## Ti15TcS32 (Cm)
DFT (r2SCAN) results
net magnetic moment μ: 0.00 μB per atom

## Pb15RuTe24 (P1)
r²SCAN+rVV10 results
net magnetic moment μ: 0.00 μB per atom

## Ag2TeSe (Cm)
r²SCAN+rVV10 results
net magnetic moment μ: 0.00 μB per atom

## K5AuAs2 (P6_3/mmc)
r²SCAN+rVV10 results
net magnetic moment μ: 0.00 μB per atom

## Mn6RhPt (P4/mmm)
DFT (r2SCAN) results
net magnetic moment μ: 0.89 μB per atom

## In31ZrTe16S32 (Cm)
r²SCAN+rVV10 results
remark: the magnetic order is undecided
net magnetic moment μ: 0.01 μB per atom

## La4YIrSb2 (Pnma)
DFT (r2SCAN) results
remark: the magnetic order is undecided
net magnetic moment μ: 0.03 μB per atom

## CaAsS3 (P2_1/c)
r²SCAN+rVV10 results
net magnetic moment μ: 0.00 μB per atom

## Tb2Ir2Pb (C2/c)
DFT (r2SCAN) results
remark: 4f moments left out
net magnetic moment μ: 0.00 μB per atom

## Ag2InGaO4 (P2/m)
DFT (r2SCAN) results
net magnetic moment μ: 0.00 μB per atom

## lithium oxalate (Li2C2O4) (P2_1/c)
DFT (r2SCAN) results
net magnetic moment μ: 0.00 μB per atom

## LiNb2Te4 (P3m1)
optB86b-vdW results
net magnetic moment μ: 0.00 μB per atom

## BeCdSn2As4 (I-42m)
r²SCAN+rVV10 results
net magnetic moment μ: 0.00 μB per atom

## NaNbWO6 (Imma)
hybrid DFT (HSE06) results
net magnetic moment μ: 0.00 μB per atom

## AgAlO2 (P63/mmc)
r²SCANh results
net magnetic moment μ: 0.00 μB per atom

## strontium nickel molybdate (Sr2NiMoO6) (C2/m)
hybrid DFT (HSE06) results
net magnetic moment μ: 0.00 μB per atom

## Mn13Ga4Ge2Sb2O28 (C2/m)
r²SCAN+U results
remark: the magnetic order is undecided
net magnetic moment μ: 0.10 μB per atom

## Ca3Pt2 (R-3)
r²SCAN+rVV10 results
net magnetic moment μ: 0.00 μB per atom

## La7InAl7TiO24 (P1)
r²SCANh results
remark: the magnetic order is undecided
net magnetic moment μ: 0.03 μB per atom

## Ti5Sn3 (P63/mcm)
r²SCAN+rVV10 results
net magnetic moment μ: 0.00 μB per atom

## Pu2Si3 (Cmcm)
DFT (r2SCAN) results
net magnetic moment μ: 0.00 μB per atom

## La5Te4I (R-3m)
DFT (r2SCAN) results
net magnetic moment μ: 0.00 μB per atom

## baddeleyite-type hafnium oxide
r²SCAN+rVV10 results
net magnetic moment μ: 0.00 μB per atom

## SrCa5O6 (C2/m)
DFT (r2SCAN) results
net magnetic moment μ: 0.00 μB per atom